Computed values

the reaction RhCl(PF3)2* → RhCl(PF3)* + PF3* on Rh(211) precovered with 7.3 CO per nm² (1.78 nm² cell) was studied in r2SCAN+rVV10//rev-vdW-DF2 (remark: the same calculation in rev-vdW-DF2 missed its lab check on clean surfaces' barriers; the slab's lower magnetic state isn't used), where its apparent activation energy relative to the gas-phase reactant equals -3.70 eV.
HCOOH* → HCO* + OH* on Ru(0001) precovered with 9.8 O atoms/nm² (supercell area of 1.02 nm²) was studied in r2SCAN+rVV10//rev-vdW-DF2 (remark: the same calculation in rev-vdW-DF2 missed its lab check on clean surfaces' barriers; the barrier may be too high, as the path starts above the reactants' lowest state; the layer rearranges into a higher form than its reference, and a lower one may exist; any barrier to entering the layer is left out), where its apparent activation energy relative to the gas-phase reactant equals -0.30 eV.
Within rev-vdW-DF2, the surface reaction CH₃CH₂I_ads → C₂H₅_ads + I_ads on Mo(110) with 10.7 × 10¹⁴ cm⁻² of preadsorbed F (supercell area of 1.12 nm²) (remark: this method missed its lab check on clean surfaces' barriers; the layer has a lower arrangement that the search missed; the layer rearranges into a higher form than its reference, and a lower one may exist; any barrier to entering the layer is left out; further bonds break past the saddle) is found to have an apparent activation energy relative to the gas-phase reactant of -0.78 eV.
CH₃CH(CH₃)OH* → CH₃CH(CH₂)OH* + H* on Ir(111) with 2.5 Me-amd per nm² (1.61 nm² cell, Me-amd: N,N'-dimethylacetamidinate) was studied in RPBE//rev-vdW-DF2 (remark: any barrier to entering the layer is left out), where its apparent activation energy relative to the gas-phase reactant equals 1.67 eV.
the reaction Co(EtCp)2* → Co(EtCp)* + (EtCp)* on Si-terminated CoSi2(111) precovered with 8.1 H per nm² (supercell area of 1.49 nm²) was studied in RPBE//rev-vdW-DF2 (remark: the layer has a lower arrangement that the search missed; any barrier to entering the layer is left out; the saddle is mainly another motion than the bond's breaking), where its apparent activation energy relative to the gas-phase reactant equals 1.64 eV.
the reaction Ni(Me-amd)2* → Ni(Me-amd)* + Me-amd* on Ni/Si-terminated NiSi(111) precovered with 5.2 Cl per nm² (1.54 nm² cell, Me-amd: N,N'-dimethylacetamidinate) was studied in r2SCAN+rVV10//rev-vdW-DF2 (remark: the same calculation in rev-vdW-DF2 missed its lab check on clean surfaces' barriers; the saddle has no imaginary mode on a rigid slab; the surface itself rearranges; the layer rearranges into a higher form than its reference, and a lower one may exist; the search may have missed a lower arrangement of the layer), where its apparent activation energy relative to the gas-phase reactant equals -4.12 eV and its change in apparent activation energy relative to the clean surface, both measured from the gas phase equals 0.97 eV.
the reaction Ti(N(CH3)2)2Cl2* → Ti(N(CH3)2)2Cl* + Cl* on Al-terminated γ-TiAl(110) precovered with 5.8 C2H5 per nm² (supercell area of 1.37 nm²) was studied in rev-vdW-DF2 (remark: this method missed its lab check on clean surfaces' barriers; the barrier may be too high, as the path starts above the reactants' lowest state; the surface itself rearranges; the program warned about an electronic state; the layer rearranges into a higher form than its reference, and a lower one may exist; may include a further rebuilding of the surface), where its apparent activation energy relative to the gas-phase reactant equals 0.63 eV.
the reaction Cu(Me-amd)* → Cu(CH3NC(CH3)NCH2)* + H* on Al-terminated θ-CuAl2(001) precovered with 16.4 H per nm² (1.46 nm² cell, Me-amd: N,N'-dimethylacetamidinate) was studied in r2SCAN+rVV10//rev-vdW-DF2 (remark: the same calculation in rev-vdW-DF2 missed its lab check on clean surfaces' barriers; the barrier may be too high, as the path starts above the reactants' lowest state; the surface itself rearranges; the layer rearranges into a higher form than its reference, and a lower one may exist; the search may have missed a lower arrangement of the layer; may include a further rebuilding of the surface), where its apparent activation energy relative to the gas-phase reactant equals -3.48 eV and its change in apparent activation energy relative to the clean surface, both measured from the gas phase equals 0.79 eV.
Within RPBE//rev-vdW-DF2, MoI₄* → MoI₃* + I* over Si-terminated tetragonal MoSi₂(112) in the presence of 4.0 N(CH₃)₂ per nm² (supercell area of 1.24 nm²) (remark: the saddle has no imaginary mode on a rigid slab; the layer rearranges into a higher form than its reference, and a lower one may exist) is found to have an apparent activation energy relative to the gas-phase reactant of 2.20 eV.